Relaxed structures from a DFT study of these cases:
- an O vacancy with added N near the interface of amorphous HfO2 on amorphous SiO2 (model 2)
- an O vacancy near the interface of amorphous HfO2 on amorphous SiO2 (model 2)

They can include metastable forms and reference structures, such as a clean host or a free molecule. Learned potentials proposed many of the starting structures, and made any amorphous part.

A periodic cell (Hf40NO149Si35, charge +2, net moment 1 μB), relaxed in r2SCAN:
225
Lattice="11 0 0 0 11 0 0 0 24.807" pbc="T T T"
O 3.127 1.669 0.01
Hf 7.705 1.762 0.286
O 4.957 9.397 0.439
O 2.421 9.879 0.44
O 7.249 8.07 0.478
Hf 1.408 0.72 0.641
O 0.754 7.631 0.69
O 8.715 3.323 1.034
Hf 6.676 4.527 1.058
O 5.353 6.171 1.165
Hf 8.675 9.271 1.23
O 4.584 3.826 1.437
Hf 10.541 4.175 1.45
Hf 4.526 1.846 1.614
O 0.297 2.197 1.626
Hf 3.399 5.526 1.622
O 8.241 0.191 1.686
Hf 5.407 8.053 1.82
O 6.54 2.183 2.026
O 3.381 7.742 1.965
Hf 1.549 8.68 2.123
O 1.573 4.473 2.152
O 0.655 10.646 2.212
O 9.924 8.517 2.483
O 2.745 1.243 2.588
O 7.417 5.223 2.681
O 5.093 0.269 2.884
O 6.809 9.213 2.868
O 10.272 5.476 2.974
Hf 7.06 0.354 3.309
Hf 0.685 1.359 3.506
O 1.167 7.251 3.624
O 3.27 5.642 3.674
Hf 1.266 5.156 4
O 5.429 7.158 3.952
Hf 10.106 7.282 3.991
O 2.285 9.632 4.137
Hf 3.618 0.175 4.289
O 10.995 3.163 4.354
Hf 7.2 5.502 4.557
O 7.575 1.752 4.685
O 10.216 0.717 4.773
O 8.243 7.283 4.793
O 7.884 10.132 4.921
O 1.991 1.308 5.047
O 5.511 4.4 5.003
Hf 6.482 8.586 5.004
O 4.472 1.876 5.058
O 10.704 8.845 5.277
O 4.96 9.966 5.261
O 8.126 4.043 5.436
Hf 4.268 5.984 5.393
O 10.953 5.943 5.484
Hf 9.448 2.542 5.609
O 2.41 4.515 5.656
Hf 6.191 2.651 5.929
Hf 1.659 8.905 5.892
Hf 9.468 10.33 6.103
Hf 2.923 2.715 6.205
O 6.306 6.598 6.191
O 3.054 7.448 6.217
O 2.795 10.344 6.849
O 6.045 0.884 7.035
O 6.348 8.886 7.045
O 8.92 1.043 7.119
O 10.049 3.735 7.23
O 4.556 3.126 7.263
Hf 0.087 5.535 7.359
O 8.909 8.874 7.541
O 0.313 10.069 7.476
Hf 4.866 10.218 7.481
O 7.183 3.225 7.747
O 4.417 5.672 7.686
O 0.989 7.476 7.748
O 1.853 2.141 7.783
Hf 7.471 7.314 7.769
O 9.393 6.385 8.07
O 1.827 4.982 8.264
Hf 2.989 6.835 8.328
Hf 1.732 0.159 8.596
Hf 7.301 1.191 8.679
Hf 10.497 8.539 8.704
Hf 5.34 4.115 8.825
Hf 8.761 4.163 8.819
O 3.945 8.6 8.788
O 3.647 0.491 9.018
O 7.111 5.464 8.995
O 6.086 10.553 9.087
Hf 1.509 3.354 9.461
O 7.09 8.014 9.539
O 10.686 4.57 9.592
O 0.505 1.508 9.746
O 5.897 2.321 9.704
O 8.86 2.394 9.725
O 3.515 3.424 9.97
O 1.69 9.578 10.032
O 10.227 9.964 10.151
O 8.023 0.089 10.351
O 2.831 6.759 10.403
O 10.739 7.431 10.439
O 5.109 5.319 10.496
Hf 4.415 1.336 10.749
Hf 9.847 0.851 10.78
Hf 3.467 8.716 10.822
Hf 6.555 9.591 10.768
Hf 6.675 6.487 11.007
O 8.52 4.951 11.104
O 4.626 10.321 11.2
O 1.509 4.434 11.286
O 5.285 7.929 11.313
Hf 10.92 5.612 11.403
Hf 3.456 5.012 11.625
O 2.67 1.594 11.722
Hf 0.303 9.053 11.74
O 7.909 8.011 11.846
N 9.29 4.332 12.01
O 5.901 1.296 12.147
O 0.36 0.352 12.197
O 8.594 1.579 12.583
O 2.201 9.099 12.63
O 0.461 7.162 12.781
O 7.291 10.188 12.79
Si 1.628 1.169 12.871
O 4.574 3.959 12.897
O 6.422 5.856 12.863
Si 7.103 0.816 13.023
O 9.803 9.401 12.983
Si 8.305 8.881 13.135
Si 8.646 3.135 13.185
O 2.824 6.091 13.222
O 7.136 3.454 13.424
O 1.066 2.474 13.65
Si 5.903 4.532 13.601
O 0.442 4.988 13.687
Si 1.398 6.34 13.878
O 2.36 0.273 14.004
Si 2.349 9.678 14.185
O 9.692 3.218 14.379
Si 0.277 3.574 14.496
O 7.938 8.222 14.533
O 6.991 1.009 14.601
O 3.699 9.039 14.754
O 5.829 4.691 15.202
O 1.086 9.325 15.153
O 1.391 6.832 15.41
O 8.224 5.815 15.625
Si 8.479 7.42 15.836
O 5.934 9.911 15.778
Si 6.115 0.498 15.861
O 4.633 1.166 15.935
O 0.747 3.866 15.984
O 10.033 7.778 15.953
Si 0.599 8.09 16.113
Si 4.632 8.995 16.069
Si 7.043 4.867 16.264
O 5.163 7.509 16.356
O 7.627 3.445 16.751
O 2.615 2.446 16.98
O 6.923 0.949 17.179
O 7.648 7.866 17.151
Si 4.077 1.877 17.302
O 3.805 9.517 17.346
Si 1.361 3.361 17.4
O 6.446 5.586 17.576
Si 6.22 7.173 17.552
O 5.239 2.919 17.747
O 0.885 8.321 17.681
Si 6.809 2.465 17.757
O 0.126 2.637 18.173
O 1.931 4.514 18.396
O 3.947 0.839 18.529
Si 3.585 10.294 18.753
O 5.633 7.659 18.929
Si 0.804 9.13 19.11
O 7.413 2.445 19.226
O 2.055 10.129 19.17
O 10.513 10.104 19.214
O 9.564 4.376 19.518
Si 10.558 3.08 19.638
Si 2.053 4.437 20.03
O 4.502 9.739 19.952
O 8.128 10.972 20.094
Si 5.21 8.346 20.308
Si 8.131 1.558 20.361
O 9.716 1.927 20.369
O 0.802 8.166 20.41
Si 9.431 10.056 20.416
O 0.866 3.439 20.53
O 3.491 3.873 20.503
O 7.808 6.269 20.516
O 8.999 8.517 20.456
O 1.835 5.875 20.68
Si 9.035 5.239 20.794
O 4.276 7.335 21.142
O 6.532 8.599 21.18
O 10.276 6.125 21.267
Si 0.712 6.833 21.327
Si 7.881 7.72 21.258
O 5.931 4.142 21.605
O 7.365 1.937 21.73
Si 4.349 3.962 21.869
O 10.022 10.434 21.873
O 8.537 4.253 21.983
Si 7.188 3.437 22.338
O 4.194 2.489 22.599
O 3.893 5.291 22.702
Si 4.309 6.88 22.699
O 8.245 7.565 22.834
O 0.972 7.051 22.903
O 3.882 10.749 23.2
O 5.792 6.939 23.323
Si 9.995 10.846 23.424
O 3.489 8.071 23.48
Si 4.232 1.271 23.643
O 0.408 0.52 23.821
O 8.829 0.911 23.774
O 6.894 3.279 23.934
Si 7.25 7.035 23.99
Si 3.691 9.48 24.26
Si 0.996 6.446 24.416
O 9.697 9.603 24.441
O 7.702 5.653 24.624
O 5.533 1.222 24.66
O 10.91 5.25 24.687
O 2.451 5.826 24.766

A periodic cell (Hf40NO149Si35, charge +3), relaxed in r2SCAN:
225
Lattice="11 0 0 0 11 0 0 0 24.807" pbc="T T T"
O 3.132 1.655 0.016
Hf 7.702 1.748 0.277
O 7.249 8.072 0.482
O 4.924 9.373 0.47
O 2.401 9.864 0.456
Hf 1.406 0.722 0.645
O 0.79 7.601 0.682
O 8.716 3.315 1.028
Hf 6.683 4.515 1.058
O 5.353 6.16 1.172
Hf 8.684 9.264 1.246
O 4.584 3.813 1.434
Hf 10.531 4.167 1.441
Hf 4.532 1.828 1.616
O 0.303 2.205 1.631
Hf 3.406 5.501 1.612
O 8.255 0.188 1.686
Hf 5.427 8.036 1.84
O 6.545 2.18 2.02
O 3.371 7.727 1.981
O 1.58 4.479 2.14
Hf 1.514 8.695 2.15
O 0.644 10.653 2.22
O 9.989 8.5 2.459
O 2.75 1.234 2.591
O 7.426 5.218 2.679
O 5.106 0.264 2.892
O 6.839 9.207 2.86
O 10.279 5.471 2.967
Hf 7.074 0.36 3.312
Hf 0.688 1.367 3.517
O 1.169 7.241 3.623
O 3.276 5.664 3.651
O 5.429 7.173 3.943
Hf 1.262 5.155 3.994
Hf 10.108 7.279 4.001
O 2.28 9.625 4.127
Hf 3.62 0.169 4.293
O 0.017 3.174 4.367
Hf 7.201 5.503 4.554
O 7.58 1.761 4.684
O 10.218 0.727 4.775
O 8.244 7.285 4.783
O 7.89 10.137 4.921
O 1.995 1.304 5.049
O 5.51 4.406 4.995
Hf 6.486 8.595 5.01
O 4.471 1.875 5.057
O 10.704 8.847 5.267
O 4.96 9.961 5.262
O 8.134 4.053 5.436
Hf 4.276 5.993 5.414
O 10.955 5.94 5.482
Hf 9.451 2.548 5.62
O 2.457 4.531 5.624
Hf 6.191 2.65 5.93
Hf 1.658 8.913 5.901
Hf 9.473 10.334 6.111
Hf 2.926 2.718 6.201
O 6.297 6.613 6.183
O 3.051 7.455 6.21
O 2.798 10.354 6.838
O 6.048 0.887 7.033
O 6.356 8.897 7.047
O 8.924 1.051 7.114
O 10.047 3.743 7.24
O 4.556 3.129 7.258
Hf 0.071 5.547 7.366
O 8.918 8.88 7.546
O 0.316 10.073 7.469
Hf 4.864 10.222 7.489
O 7.183 3.229 7.742
O 4.405 5.675 7.667
O 0.988 7.484 7.746
O 1.852 2.148 7.777
Hf 7.471 7.324 7.775
O 9.386 6.397 8.08
O 1.813 4.98 8.245
Hf 2.981 6.841 8.331
Hf 1.729 0.167 8.594
Hf 7.303 1.194 8.681
Hf 10.504 8.547 8.722
Hf 5.332 4.118 8.826
Hf 8.748 4.167 8.828
O 3.944 8.6 8.781
O 3.646 0.492 9.011
O 7.095 5.475 8.975
O 6.082 10.563 9.094
Hf 1.503 3.359 9.461
O 7.087 8.026 9.539
O 10.671 4.586 9.612
O 0.507 1.513 9.745
O 5.897 2.329 9.697
O 8.86 2.39 9.714
O 3.512 3.429 9.958
O 1.683 9.57 10.015
O 10.231 9.971 10.157
O 8.03 0.086 10.347
O 2.821 6.761 10.397
O 5.101 5.332 10.485
O 10.736 7.431 10.454
Hf 4.417 1.338 10.746
Hf 9.847 0.86 10.786
Hf 3.458 8.719 10.826
Hf 6.552 9.601 10.78
Hf 6.672 6.495 10.993
O 8.417 4.877 11.093
O 4.619 10.322 11.199
O 1.516 4.431 11.286
O 5.277 7.931 11.314
Hf 10.939 5.619 11.429
Hf 3.459 5.013 11.628
O 2.673 1.595 11.713
O 7.898 8.017 11.846
Hf 0.3 9.061 11.757
N 9.264 4.371 11.992
O 5.914 1.294 12.129
O 0.367 0.35 12.196
O 8.601 1.586 12.577
O 2.209 9.107 12.622
O 0.472 7.174 12.796
O 7.293 10.196 12.794
Si 1.636 1.17 12.869
O 4.584 3.957 12.889
O 6.425 5.857 12.854
Si 7.11 0.826 13.025
O 9.796 9.4 12.987
Si 8.298 8.881 13.142
Si 8.668 3.151 13.163
O 2.832 6.096 13.219
O 7.153 3.467 13.401
O 1.078 2.478 13.642
Si 5.911 4.529 13.597
O 0.456 4.99 13.681
Si 1.411 6.345 13.889
O 2.372 0.276 13.998
Si 2.36 9.681 14.184
O 9.706 3.224 14.364
Si 0.29 3.575 14.493
O 7.93 8.215 14.534
O 6.985 1.029 14.598
O 3.705 9.036 14.75
O 1.089 9.324 15.137
O 5.84 4.684 15.195
O 1.402 6.832 15.419
O 8.229 5.812 15.625
Si 8.482 7.418 15.836
O 5.939 9.917 15.768
Si 6.116 0.504 15.86
O 4.632 1.168 15.936
O 10.036 7.779 15.938
O 0.755 3.864 15.982
Si 0.599 8.095 16.106
Si 4.639 8.997 16.066
Si 7.051 4.864 16.266
O 5.172 7.512 16.354
O 7.632 3.443 16.757
O 2.612 2.434 16.991
O 6.925 0.95 17.179
O 7.655 7.863 17.155
Si 4.079 1.874 17.306
O 3.811 9.517 17.344
Si 1.361 3.356 17.401
O 6.446 5.584 17.574
Si 6.224 7.172 17.551
O 5.239 2.922 17.747
O 0.878 8.334 17.673
Si 6.809 2.465 17.759
O 0.121 2.64 18.174
O 1.933 4.509 18.397
O 3.964 0.836 18.535
Si 3.584 10.294 18.75
O 5.635 7.654 18.93
Si 0.799 9.146 19.097
O 7.405 2.442 19.234
O 2.048 10.146 19.155
O 10.504 10.113 19.213
O 9.551 4.371 19.521
Si 10.552 3.078 19.638
Si 2.047 4.436 20.028
O 4.479 9.722 19.959
O 8.121 10.971 20.119
Si 5.203 8.337 20.307
Si 8.127 1.559 20.367
O 9.712 1.927 20.376
O 0.802 8.175 20.395
Si 9.428 10.053 20.417
O 0.856 3.446 20.533
O 3.481 3.874 20.52
O 7.796 6.269 20.518
O 8.991 8.516 20.453
O 1.835 5.879 20.675
Si 9.025 5.24 20.79
O 4.278 7.315 21.148
O 6.519 8.596 21.188
O 10.271 6.129 21.253
Si 0.705 6.84 21.3
Si 7.872 7.722 21.254
O 5.918 4.149 21.623
O 7.362 1.947 21.739
Si 4.338 3.951 21.882
O 10.031 10.412 21.877
O 8.53 4.267 21.994
Si 7.185 3.447 22.344
O 4.192 2.476 22.607
O 3.884 5.282 22.732
Si 4.311 6.876 22.703
O 8.242 7.565 22.833
O 0.96 7.053 22.885
O 3.875 10.73 23.215
O 5.788 6.932 23.339
Si 9.997 10.828 23.424
O 3.478 8.054 23.49
Si 4.232 1.254 23.646
O 0.401 0.516 23.832
O 8.818 0.882 23.769
O 6.891 3.283 23.943
Si 7.252 7.036 23.991
Si 3.668 9.463 24.271
Si 0.974 6.429 24.381
O 9.706 9.589 24.456
O 7.709 5.658 24.636
O 5.538 1.204 24.659
O 10.894 5.241 24.667
O 2.434 5.815 24.75

A periodic cell (Hf40NO149Si35, charge +1, net moment 2 μB), relaxed in r2SCAN:
225
Lattice="11 0 0 0 11 0 0 0 24.807" pbc="T T T"
O 3.127 1.667 0.004
Hf 7.716 1.768 0.3
O 4.964 9.389 0.436
O 2.429 9.887 0.446
O 7.25 8.045 0.488
Hf 1.408 0.726 0.658
O 0.743 7.662 0.698
O 8.718 3.331 1.038
Hf 6.657 4.515 1.077
O 5.337 6.166 1.153
Hf 8.635 9.275 1.276
O 4.557 3.835 1.429
Hf 10.536 4.196 1.462
Hf 4.522 1.856 1.613
O 0.294 2.21 1.626
Hf 3.381 5.539 1.619
O 8.239 0.22 1.707
Hf 5.408 8.041 1.825
O 6.531 2.242 2.013
O 3.378 7.749 1.953
O 1.561 4.487 2.148
Hf 1.554 8.693 2.142
O 0.658 10.658 2.226
O 9.904 8.525 2.502
O 2.747 1.255 2.583
O 7.403 5.255 2.675
O 6.827 9.228 2.844
O 5.104 0.299 2.886
O 10.256 5.488 2.981
Hf 7.064 0.378 3.337
Hf 0.677 1.387 3.518
O 1.161 7.254 3.602
O 3.266 5.659 3.662
O 5.422 7.193 3.915
Hf 1.264 5.165 4.007
Hf 10.112 7.296 4.019
O 2.295 9.639 4.143
Hf 3.618 0.193 4.294
O 0.006 3.193 4.362
Hf 7.192 5.523 4.558
O 7.569 1.777 4.695
O 10.21 0.756 4.769
O 8.246 7.298 4.818
O 7.888 10.15 4.911
O 1.992 1.326 5.041
O 5.51 4.418 5
Hf 6.471 8.606 4.997
O 4.477 1.884 5.072
O 4.974 9.996 5.246
O 10.716 8.874 5.274
O 8.114 4.067 5.432
Hf 4.26 6.001 5.394
O 10.967 5.958 5.486
Hf 9.45 2.586 5.642
O 2.43 4.525 5.639
Hf 1.667 8.94 5.923
Hf 6.196 2.676 5.957
O 6.269 6.649 6.146
Hf 9.473 10.363 6.105
Hf 2.924 2.727 6.217
O 3.068 7.48 6.201
O 2.814 10.382 6.846
O 6.065 0.905 7.046
O 6.344 8.914 7.033
O 8.936 1.075 7.124
O 10.02 3.783 7.228
O 4.556 3.138 7.267
Hf 0.098 5.545 7.379
O 8.901 8.938 7.521
O 0.331 10.094 7.469
Hf 4.874 10.247 7.499
O 4.417 5.69 7.654
Hf 7.478 7.344 7.735
O 1.01 7.514 7.728
O 1.848 2.155 7.78
O 7.191 3.24 7.773
O 9.42 6.48 8.052
O 1.868 5.006 8.229
Hf 3.002 6.853 8.321
Hf 1.735 0.177 8.627
Hf 7.31 1.222 8.704
Hf 10.487 8.549 8.681
Hf 5.349 4.145 8.821
O 7.059 5.514 8.847
O 3.959 8.627 8.778
Hf 8.756 4.254 8.917
O 3.654 0.527 9.022
O 6.092 10.581 9.102
Hf 1.522 3.39 9.473
O 10.747 4.618 9.466
O 7.135 8.041 9.507
O 5.901 2.344 9.719
O 0.527 1.526 9.758
O 8.868 2.436 9.763
O 3.525 3.46 9.969
O 1.73 9.603 10.056
O 10.258 9.981 10.139
O 8.049 0.102 10.358
O 2.908 6.752 10.385
O 10.791 7.445 10.389
O 5.179 5.322 10.502
Hf 9.868 0.869 10.807
Hf 4.431 1.348 10.762
O 8.707 5.365 10.829
Hf 3.511 8.705 10.828
Hf 6.567 9.58 10.773
Hf 6.816 6.456 10.951
O 1.486 4.489 11.245
O 4.623 10.336 11.204
Hf 10.731 5.575 11.323
O 5.338 7.944 11.288
Hf 3.461 5.016 11.602
O 2.694 1.635 11.746
Hf 0.304 9.021 11.717
O 7.95 8.05 11.797
N 9.816 3.613 11.944
O 5.928 1.273 12.149
O 0.386 0.366 12.209
O 2.19 9.034 12.636
O 8.622 1.358 12.689
O 0.378 7.105 12.742
O 4.681 3.97 12.823
O 6.543 5.864 12.822
O 7.23 10.12 12.845
Si 1.652 1.176 12.883
O 9.809 9.41 12.98
Si 7.082 0.743 13.057
Si 8.319 8.859 13.126
Si 8.792 2.929 13.187
O 7.317 3.463 13.232
O 2.756 6.01 13.226
Si 6.05 4.496 13.486
O 1.116 2.454 13.727
O 0.325 4.944 13.724
Si 1.31 6.284 13.833
O 2.398 0.239 13.976
Si 2.351 9.648 14.169
O 9.692 3.074 14.511
Si 0.262 3.53 14.544
O 7.958 8.149 14.504
O 6.926 1.02 14.621
O 3.701 9.012 14.742
O 5.983 4.575 15.1
O 1.1 9.327 15.164
O 1.328 6.816 15.363
O 8.312 5.776 15.658
Si 8.491 7.394 15.833
O 5.933 9.879 15.787
Si 6.092 0.469 15.884
O 4.606 1.121 15.98
O 0.764 3.863 16.021
O 10.017 7.834 15.997
Si 0.597 8.083 16.1
Si 4.622 8.966 16.059
Si 7.117 4.806 16.227
O 5.13 7.471 16.34
O 7.678 3.4 16.785
O 2.627 2.439 17.042
O 7.614 7.825 17.128
O 6.918 0.911 17.196
Si 4.084 1.852 17.343
O 3.801 9.496 17.338
Si 1.366 3.355 17.432
O 6.429 5.526 17.499
Si 6.195 7.11 17.516
O 0.908 8.296 17.674
Si 6.829 2.431 17.769
O 5.26 2.89 17.764
O 0.142 2.607 18.203
O 1.917 4.513 18.436
O 3.962 0.808 18.568
Si 3.59 10.26 18.752
O 5.612 7.558 18.913
Si 0.812 9.101 19.101
O 7.428 2.405 19.241
O 2.059 10.105 19.174
O 10.521 10.075 19.227
O 9.577 4.341 19.535
Si 10.57 3.046 19.664
O 4.508 9.671 19.931
Si 2.053 4.419 20.066
O 8.139 10.938 20.118
Si 5.21 8.275 20.285
Si 8.139 1.525 20.382
O 9.726 1.895 20.396
O 0.811 8.13 20.396
Si 9.445 10.024 20.437
O 3.498 3.862 20.521
O 7.82 6.233 20.516
O 9.015 8.484 20.47
O 0.873 3.41 20.564
O 1.84 5.846 20.74
Si 9.045 5.205 20.806
O 4.275 7.289 21.145
O 6.536 8.549 21.141
O 10.281 6.098 21.279
Si 0.708 6.822 21.345
Si 7.889 7.684 21.258
O 5.941 4.129 21.605
O 7.36 1.913 21.739
Si 4.362 3.949 21.884
O 10.026 10.402 21.897
O 8.546 4.22 21.993
Si 7.19 3.415 22.347
O 4.211 2.472 22.602
O 3.91 5.271 22.731
Si 4.309 6.868 22.712
O 8.242 7.541 22.836
O 0.943 7.083 22.915
O 3.887 10.74 23.199
O 5.792 6.949 23.324
Si 9.983 10.832 23.448
O 3.486 8.068 23.474
Si 4.239 1.258 23.652
O 0.402 0.493 23.843
O 8.835 0.925 23.772
O 6.886 3.262 23.937
Si 7.249 7.017 24
Si 3.693 9.475 24.267
Si 0.974 6.475 24.43
O 9.647 9.607 24.469
O 7.681 5.624 24.615
O 5.534 1.208 24.671
O 10.886 5.281 24.697
O 2.429 5.846 24.76

A periodic cell (Hf40NO149Si35, charge +1), relaxed in r2SCAN:
225
Lattice="11 0 0 0 11 0 0 0 24.807" pbc="T T T"
O 3.115 1.677 0.018
Hf 7.712 1.76 0.299
O 4.968 9.387 0.437
O 7.249 8.05 0.481
O 2.433 9.885 0.462
Hf 1.406 0.717 0.668
O 0.781 7.636 0.677
O 8.727 3.32 1.026
Hf 6.667 4.513 1.069
O 5.354 6.167 1.17
Hf 8.655 9.255 1.279
O 4.576 3.827 1.438
Hf 10.55 4.173 1.465
Hf 4.526 1.846 1.62
O 0.301 2.198 1.647
Hf 3.398 5.529 1.632
O 8.242 0.195 1.703
Hf 5.411 8.046 1.83
O 6.538 2.21 2.015
O 3.388 7.742 1.97
Hf 1.548 8.675 2.142
O 1.581 4.474 2.163
O 0.663 10.643 2.234
O 9.952 8.5 2.489
O 2.756 1.24 2.597
O 7.418 5.212 2.679
O 5.107 0.277 2.888
O 6.832 9.204 2.853
O 10.272 5.454 2.992
Hf 7.068 0.355 3.338
Hf 0.703 1.369 3.537
O 1.184 7.227 3.612
O 3.292 5.643 3.677
Hf 1.29 5.134 4.028
O 5.448 7.148 3.97
Hf 10.134 7.264 4.012
O 2.296 9.618 4.149
Hf 3.633 0.165 4.306
O 0.047 3.171 4.395
Hf 7.232 5.488 4.566
O 7.578 1.754 4.694
O 8.254 7.285 4.742
O 10.229 0.73 4.772
O 7.896 10.122 4.916
O 5.546 4.385 5.011
Hf 6.504 8.567 5.025
O 2.016 1.302 5.061
O 4.496 1.857 5.088
O 4.983 9.955 5.248
O 10.718 8.822 5.298
O 8.162 4.037 5.442
Hf 4.294 5.96 5.402
O 10.978 5.92 5.499
O 2.49 4.5 5.646
Hf 9.475 2.553 5.66
Hf 1.681 8.893 5.923
Hf 6.218 2.644 5.973
Hf 9.483 10.334 6.105
Hf 2.957 2.703 6.238
O 6.378 6.571 6.213
O 3.099 7.438 6.216
O 2.808 10.342 6.847
O 6.055 0.856 7.04
O 8.925 1.045 7.088
O 6.325 8.855 7.051
O 4.587 3.125 7.294
O 10.042 3.74 7.287
Hf 0.073 5.546 7.41
O 0.326 10.068 7.466
Hf 4.856 10.197 7.498
O 8.849 8.982 7.572
O 4.489 5.672 7.72
O 1.036 7.491 7.739
O 1.848 2.136 7.786
O 7.205 3.213 7.789
Hf 7.49 7.335 7.82
O 9.457 6.598 8.041
O 1.861 4.976 8.224
Hf 3.023 6.816 8.332
Hf 1.726 0.165 8.622
Hf 7.292 1.125 8.688
Hf 10.488 8.513 8.666
O 3.939 8.601 8.793
Hf 5.404 4.105 8.868
O 3.645 0.5 9.018
Hf 8.82 4.039 9.025
O 6.071 10.507 9.095
O 7.248 5.388 9.176
Hf 1.526 3.376 9.471
O 10.711 4.73 9.494
O 8.924 2.191 9.623
O 7.045 7.974 9.578
O 5.923 2.285 9.726
O 0.534 1.517 9.782
O 3.522 3.409 9.966
O 1.708 9.603 10.058
O 10.238 9.942 10.121
O 8.004 0.021 10.379
O 2.85 6.744 10.39
O 10.784 7.449 10.422
O 5.141 5.286 10.533
Hf 9.849 0.778 10.798
Hf 4.396 1.343 10.77
Hf 3.474 8.698 10.839
Hf 6.524 9.581 10.816
Hf 6.72 6.466 11.113
O 4.6 10.332 11.213
O 1.477 4.415 11.269
O 5.268 7.932 11.338
N 9.07 4.178 11.434
Hf 10.803 5.643 11.408
Hf 3.428 5.004 11.622
O 8.756 5.638 11.695
Hf 0.314 9.048 11.725
O 2.67 1.601 11.767
O 7.837 8.105 11.882
O 0.372 0.323 12.196
O 5.857 1.313 12.174
O 8.561 1.626 12.487
O 2.199 9.1 12.642
O 0.437 7.195 12.786
Si 1.603 1.173 12.886
Si 8.601 3.272 12.863
O 4.489 3.915 12.919
O 6.186 5.936 12.947
O 7.278 10.258 12.851
Si 7.103 0.894 13.022
O 9.794 9.446 12.952
O 7.095 3.54 13.24
O 2.801 6.101 13.209
Si 8.295 8.954 13.16
O 0.975 2.456 13.649
Si 5.826 4.516 13.589
O 0.405 5.008 13.632
Si 1.372 6.347 13.85
O 2.315 0.28 14.039
O 9.574 3.369 14.15
Si 2.328 9.683 14.19
Si 0.156 3.594 14.416
O 6.987 1.121 14.602
O 7.965 8.267 14.557
O 3.688 9.058 14.748
O 5.829 4.567 15.203
O 1.076 9.302 15.167
O 1.372 6.801 15.4
O 8.181 5.825 15.614
O 5.935 9.959 15.718
Si 6.103 0.549 15.825
Si 8.468 7.421 15.84
O 4.609 1.192 15.912
O 0.597 3.834 15.937
O 10.027 7.745 15.989
Si 4.646 9.032 16.037
Si 0.594 8.059 16.116
Si 7.028 4.847 16.253
O 5.173 7.545 16.325
O 7.635 3.459 16.811
O 2.581 2.495 16.901
O 6.885 0.959 17.175
O 7.639 7.863 17.163
Si 4.034 1.909 17.263
Si 1.291 3.361 17.331
O 3.835 9.551 17.326
O 6.397 5.588 17.543
Si 6.201 7.177 17.534
O 5.208 2.928 17.742
O 0.891 8.293 17.686
Si 6.779 2.469 17.769
O 0.096 2.608 18.145
O 1.87 4.5 18.351
O 3.857 0.879 18.496
Si 3.588 10.317 18.731
O 5.595 7.649 18.912
Si 0.812 9.101 19.113
O 7.362 2.412 19.247
O 2.076 10.081 19.179
O 10.53 10.09 19.232
O 9.551 4.359 19.504
Si 10.54 3.056 19.611
O 4.548 9.788 19.913
Si 2.032 4.412 19.984
O 8.132 10.945 20.103
Si 5.207 8.371 20.285
Si 8.112 1.532 20.364
O 9.696 1.911 20.351
O 0.797 8.14 20.415
Si 9.442 10.037 20.431
O 0.855 3.407 20.497
O 3.474 3.862 20.471
O 7.804 6.255 20.505
O 9.011 8.497 20.462
O 1.817 5.847 20.644
Si 9.024 5.216 20.784
O 4.25 7.394 21.137
Si 7.879 7.705 21.25
O 6.538 8.592 21.15
O 10.268 6.095 21.267
Si 0.706 6.801 21.32
O 5.915 4.116 21.597
O 7.354 1.909 21.738
Si 4.327 3.961 21.846
O 10.019 10.414 21.894
O 8.519 4.228 21.966
Si 7.172 3.414 22.337
O 4.161 2.496 22.597
O 3.879 5.31 22.652
Si 4.295 6.901 22.685
O 8.231 7.55 22.828
O 0.983 7.014 22.892
O 3.872 10.754 23.208
O 5.778 6.948 23.31
O 3.475 8.078 23.486
Si 9.981 10.825 23.45
Si 4.215 1.28 23.65
O 8.828 0.91 23.776
O 0.399 0.486 23.852
O 6.888 3.261 23.931
Si 7.236 7.024 23.989
Si 3.691 9.483 24.273
Si 1.009 6.437 24.419
O 9.654 9.592 24.467
O 7.675 5.632 24.605
O 5.519 1.225 24.66
O 10.916 5.251 24.699
O 2.464 5.813 24.76
